DFT results

PBEsol (partly with r2SCAN force constants) + T-matrix and Boltzmann transport run on cubic indium sesquioxide, Sb substituting for In, In site with S6 symmetry, charge state +2, free-carrier scattering neglected, defect concentration 1 × 10²⁰ cm⁻³ (remark: the same calculation in r2SCAN missed its lab check on dopants that give free carriers) finished: mean phonon-defect scattering rate from the mass change alone (0.5 THz) = 6.3e-05 ns⁻¹, mean phonon-defect scattering rate from the mass change alone (1 THz) = 0.0010 ns⁻¹, mean phonon-defect scattering rate from the mass change alone (1.5 THz) = 0.0061 ns⁻¹, mean phonon-defect scattering rate from the mass change alone (2 THz) = 0.026 ns⁻¹, mean phonon-defect scattering rate from the mass change alone (3 THz) = 0.51 ns⁻¹, mean phonon-defect scattering rate from the mass change alone (4 THz) = 0.41 ns⁻¹
r2SCAN + T-matrix and Boltzmann transport run on w-aluminium nitride, H substituting for N, charge state -1, 1 unpaired electron, off-center H, resembling a vacancy-interstitial pair, phonon-carrier scattering neglected, defect concentration 1×10²⁰ cm⁻³ (remark: this method missed its lab check on dopants that give free carriers; leaves out scattering by the defect's spin or reorientation; the change in the bonds probably reaches beyond the atoms calculated) finished: mean phonon-defect scattering rate from the mass change alone (2 THz) = 0.024 ns⁻¹, mean phonon-defect scattering rate from the mass change alone (3 THz) = 0.12 ns⁻¹, mean phonon-defect scattering rate from the mass change alone (4 THz) = 0.35 ns⁻¹, mean phonon-defect scattering rate from the mass change alone (6 THz) = 1.6 ns⁻¹, mean phonon-defect scattering rate from the mass change alone (8 THz) = 7.4 ns⁻¹, mean phonon-defect scattering rate from the mass change alone (12 THz) = 6.0 ns⁻¹
r2SCAN + T-matrix and Boltzmann transport run on beta-carborundum, La substituting for C, charge state +3, off-center La, free-carrier scattering neglected, defect concentration 1×10²⁰ cm⁻³ (remark: this method missed its lab check on dopants that give free carriers) finished: mean phonon-defect scattering rate from the mass change alone (2 THz) = 1.9 ns⁻¹, mean phonon-defect scattering rate from the mass change alone (3 THz) = 17 ns⁻¹, mean phonon-defect scattering rate from the mass change alone (4 THz) = 180 ns⁻¹, mean phonon-defect scattering rate from the mass change alone (6 THz) = 230 ns⁻¹, mean phonon-defect scattering rate from the mass change alone (8 THz) = 75 ns⁻¹, mean phonon-defect scattering rate from the mass change alone (12 THz) = 76 ns⁻¹
HSE06 (partly with r2SCAN force constants) + T-matrix and Boltzmann transport run on c-boron nitride, Co substituting for B, charge state -1, 3 unpaired electrons, free-carrier scattering neglected, defect concentration 1 × 10²⁰ cm⁻³ (remark: the same calculation in r2SCAN missed its lab check on dopants that give free carriers; leaves out scattering by the defect's spin or reorientation) finished: mean phonon-defect scattering rate from the mass change alone (3 THz) = 0.38 ns⁻¹, mean phonon-defect scattering rate from the mass change alone (4 THz) = 1.4 ns⁻¹, mean phonon-defect scattering rate from the mass change alone (6 THz) = 13 ns⁻¹, mean phonon-defect scattering rate from the mass change alone (8 THz) = 140 ns⁻¹, mean phonon-defect scattering rate from the mass change alone (12 THz) = 160 ns⁻¹, mean phonon-defect scattering rate from the mass change alone (16 THz) = 69 ns⁻¹